DFT results

crystal  symmetry  case  method  energy distance from the anion vacancy's deepest charge transition level to the closer band edge with the DD-RSH-CAM hybrid functional [eV]
In7AlAs8  F-43m  vacancy on the arsenic sublattice  the study of a defect in DD-RSH-CAM (with r2SCAN+rVV10's lattice and size correction)  0.04